DFT results

hexafluorobutadiene adsorbed on bare GaN(10-10) (coverage 1.01 per nm², intact) was studied in r2SCAN+rVV10, where its energy cost of deforming the surface to its adsorbed geometry equals 2.35 eV, its E_def(adsorbate) equals 6.92 eV, its E_int between the deformed adsorbate and surface equals -12.83 eV and its nonlocal dispersion contribution to the adsorption energy equals -0.59 eV.
Within r2SCAN+rVV10, HBr adsorbed on bare amorphous HfO2 (coverage 0.84 per nm², intact) (remark: one small patch, and a learned potential made the glass; at best metastable, as a reacted form is lower in r2SCAN+rVV10) is found to have an energy cost of deforming the surface to its adsorbed geometry of 0.08 eV, an E_def(adsorbate) of 0.00 eV, an E_int between the deformed adsorbate and surface of -0.69 eV, a nonlocal dispersion contribution to the adsorption energy of -0.18 eV, an adsorption ΔZPE of 0.04 eV and a largest harmonic wavenumber of the adsorbed species of 2583 cm^-1.
Within r2SCAN+rVV10, OH adsorbed on amorphous Si3N4 with 4.3 F and 4.3 NH per nm² (coverage 0.86 per nm², intact) (remark: one small patch, and a learned potential made the glass; the surface is metastable, as it has a lower form; a bond of the surface opens) is found to have an energy cost of deforming the surface to its adsorbed geometry of 3.31 eV, an E_def(adsorbate) of 0.01 eV, an E_int between the deformed adsorbate and surface of -6.41 eV, a nonlocal dispersion contribution to the adsorption energy of -0.04 eV, an adsorption ΔZPE of 0.15 eV and a largest harmonic wavenumber of the adsorbed species of 3859 cm^-1.